Within optB88-vdW//rev-vdW-DF2, the reaction Al(CH2CHCH2)Cl2* → Al(CH2CHCH2)Cl* + Cl* on Al/Co-terminated CoAl(110) (remark: this method puts whole depositions too far uphill) is found to have a reaction energy (each species adsorbed separately) of -0.10 eV. Within RPBE//rev-vdW-DF2, the bond-breaking step that turns adsorbed CH3CH2CH2CH2 into adsorbed CH3CH2CH2CH plus hydrogen adatom on Ni/Si-terminated NiSi(111) (remark: not checked against measurements) is found to have a reaction energy (each species adsorbed separately) of 0.20 eV. Within optB88-vdW//rev-vdW-DF2, the NH3 + Cl → NH2 + HCl reaction with all species adsorbed on Co/Si-terminated CoSi(100) (remark: not checked against measurements) is found to have a reaction energy (each species adsorbed separately) of 1.00 eV. Within RPBE//rev-vdW-DF2, the reaction Al(C2H5)(EtCp)* → Al(EtCp)* + C2H5* on Al/Ni-terminated NiAl(110) (remark: this method puts whole depositions too far uphill) is found to have a reaction energy (each species adsorbed separately) of -0.38 eV. the reaction Ir(C2H4)(acac)* → Ir(acac)* + C2H4* on Ir(111) (acac: acetylacetonate) was studied in RPBE//rev-vdW-DF2 (remark: this method puts whole depositions too far uphill), where its reaction energy (each species adsorbed separately) equals 0.10 eV. Within rev-vdW-DF2//r2SCAN+rVV10, the reaction Sb (adatom) + Si (top layer) → Sb (top layer) + Si (adatom) (an adatom's exchange into the top layer) on clean Si(001)-2×1, strained by −3.0% in its plane (2.22 nm² cell) (remark: not checked against measurements) is found to have a reaction energy of -0.15 eV. The reaction [C2H5O]* + HfCl4 → Cl* + [C2H5O]HfCl3 at a full inhibitor layer of ethanol (bound by EtOH + OH* → C2H5O* + H2O; 4.1 per nm²), less one molecule per cell, on a-TiO2 slab with 4.1 surface OH per nm² (surface cell area 1.46 nm²) was studied in HSE06-D3(BJ)//r2SCAN+rVV10 (remark: not checked against measurements; in the adsorbed product the ligand only bridges to the surface; one patch of a glass that a learned potential made), where its reaction energy (from the separated reactants to the adsorbed products) equals -1.96 eV. Within rev-vdW-DF2, the reaction SiCl2CH3* → CH3* + SiCl2* on Si-terminated C54-TiSi2(111) (remark: not checked against measurements) is found to have a reaction energy (each species adsorbed separately) of 0.32 eV. Within RPBE//rev-vdW-DF2, SiHI* dissociation to SiH* + I* at the (321) surface of molybdenum (remark: not checked against measurements) is found to have a reaction energy (each species adsorbed separately) of -1.67 eV. RuCl2(CO)3* + B* -> RuCl(CO)3* + BCl* on Ru (0001) was studied in RPBE//rev-vdW-DF2 (remark: this method puts whole depositions too far uphill), where its reaction energy (each species adsorbed separately) equals -0.63 eV. the dissociation of adsorbed CH2C(O)CHC(CH2)O into adsorbed CH2C(O)CHC(CH)O and H on CO-precovered Rh(111) (6.0 CO per nm²) (supercell area of 1.01 nm²) was studied in RPBE//rev-vdW-DF2 (remark: not checked against measurements), where its reaction energy (each species adsorbed separately) equals 0.23 eV. The reaction [C4H9S]* + Hf(NMe2)4 → NMe2* + [C4H9S]Hf(NMe2)3 (Hf(NMe2)4 = tetrakis(dimethylamido)hafnium) at a full inhibitor layer of butanethiol (bound by BuSH → C4H9S* + ½ H2; 5.6 per nm²), less one molecule per cell, on bare Cu(110) (1.08 nm² cell) was studied in r2SCAN+rVV10 (remark: not checked against measurements; a surface atom is drawn up, over an unknown barrier), where its reaction energy (from the separated reactants to the separated products) equals 2.24 eV. Within rev-vdW-DF2//r2SCAN+rVV10, the reaction N-H* + Ru(C6H6)(chd) → N-Ru(C6H6)(chd·H)* (Ru(C6H6)(chd) = (benzene)(1,3-cyclohexadiene)ruthenium) at a full inhibitor layer of acetylacetone (enol) (bound by Hacac + NH2* → C5H7O2* + NH3; 3.4 per nm²), less one molecule per cell, on amorphous Si3N4 film surface with NH2 and NH site densities of 4.3 and 4.3 nm⁻², respectively (surface cell area 1.16 nm²) (remark: not checked against measurements; a spectator ligand has slipped on or left its metal; its edge-sharing tetrahedra may be unusually reactive; one patch of a glass that a learned potential made; the slab has a lower form) is found to have a reaction energy (from the separated reactants to the adsorbed products) of 1.42 eV. the MoO(NH2)Cl3(a) + H(a) → MoO(NH2)Cl2(a) + HCl(a) step on a β-Mo2N(001) slab with both Mo and N in the terminating layer was studied in RPBE//rev-vdW-DF2 (remark: this method puts whole depositions too far uphill), where its reaction energy (each species adsorbed separately) equals 1.17 eV. Within RPBE//rev-vdW-DF2, the reaction B2* → 2 B* on Al-terminated RuAl(100) (remark: not checked against measurements) is found to have a reaction energy (each species adsorbed separately) of 1.10 eV. Within HSE06-D3(BJ)//r2SCAN+rVV10, the reaction O-H* + SiMe3(NMe2) → O-SiMe3* + HNMe2 (SiMe3(NMe2) = (dimethylamino)trimethylsilane) on 4H-SiC(0001) slab with every top-layer silicon atom terminated by one OH group (surface cell area 0.98 nm²) (remark: not checked against measurements; on the hexagonally stacked one of this polytype's two terraces) is found to have a reaction energy (from the separated reactants to the adsorbed products) of -0.79 eV, a reaction energy (from the separated reactants to the separated products) of -0.43 eV and a desorption energy of the gaseous product of 0.36 eV. loss of one Cl atom from adsorbed SiCl3F to the surface, forming SiCl2F* and Cl*, on Si-terminated NbSi2(10-12) was studied in optB88-vdW//rev-vdW-DF2 (remark: not checked against measurements), where its reaction energy (each species adsorbed separately) equals -0.97 eV. the surface step TiH(CH3)Cl2* + H* → Ti(CH3)Cl2* + H2* on γ-TiAl(110) terminated by Al was studied in rev-vdW-DF2 (remark: this method puts whole depositions too far uphill), where its reaction energy (each species adsorbed separately) equals 1.09 eV. The reaction butanal → C4H7O* + H* (by C-H scission) on bare W(110) surface (surface cell area 1.13 nm²) was studied in r2SCAN+rVV10 (remark: not checked against measurements), where its reaction energy (from the separated reactants to the adsorbed products, with the surface annealed) equals -3.08 eV. Within optB88-vdW//rev-vdW-DF2, loss of one H atom from adsorbed HCHO to the surface, forming HCO* and H*, on Si-terminated TaSi2(10-12) (remark: not checked against measurements; the surface itself rearranges) is found to have a reaction energy (each species adsorbed separately) of 0.50 eV. the reaction AlH(dmap)* → AlH* + dmap* on Al-terminated θ-CuAl2(001) (dmap: 1-dimethylamino-2-propoxide) was studied in r2SCAN+rVV10//rev-vdW-DF2 (remark: this method puts whole depositions too far uphill), where its reaction energy (each species adsorbed separately) equals 0.11 eV. The reaction Ru(tmm)(CO)3 → C7H5O3Ru* + H* (by C-H scission, and then H2O leaves to the gas; Ru(tmm)(CO)3 = tricarbonyl(trimethylenemethane)ruthenium) at a full inhibitor layer of acetic acid (bound by AcOH + OH* → C2H3O2* + H2O; 5.7 per nm²), less one molecule per cell, on wurtzite CoO(0001) with 5.7 bridging OH per nm² (a model of native cobalt oxide) (surface cell area 1.40 nm²) was studied in optB88-vdW//r2SCAN+rVV10 (remark: not checked against measurements; this method nearly closes the oxide's gap), where its reaction energy (from the separated reactants to the adsorbed products) equals 0.15 eV and its reaction energy (from the separated reactants to the separated products) equals 0.90 eV. Br loss from MoOBr* to give MoO* and Br* on the Si-terminated (10-11) facet of hexagonal-phase MoSi2 was studied in r2SCAN+rVV10//rev-vdW-DF2 (remark: this method puts whole depositions too far uphill; the surface itself rearranges), where its reaction energy (each species adsorbed separately) equals 0.27 eV. Within rev-vdW-DF2//r2SCAN+rVV10, the etch step (*Ge)GeF3 + HF(g) → *GeH + GeF4(g) (HF breaking the last Ge-Ge back bond; once the site has reacted with 2 HF) on Ge(100)-(2×1), with one H on each dimer atom (1.28 nm² cell) (remark: not checked against measurements; may include the relief of strain in an etched pit) is found to have a reaction energy (from the separated reactants to the separated products) of 0.58 eV, a reaction energy (from the separated reactants to the adsorbed products, before desorption) of 0.56 eV and a desorption energy of the gaseous product of 0.02 eV.